DFT results

RuF5 adsorbed on Ru(0001) precovered with 4.9 C2H5 per nm², 1.02 nm² cell by rev-vdW-DF2 (remark: the layer rearranges into a higher form than its reference, and a lower one may exist; the layer has a lower arrangement that the search missed; the search may have missed a lower arrangement of the layer) -> nearest-neighbor distance from adsorbate Ru to surface Ru 2.54 Å, shortest F–Ru bond length between adsorbate and surface 2.11 Å, longest intra-adsorbate Ru-F bond length 2.08 Å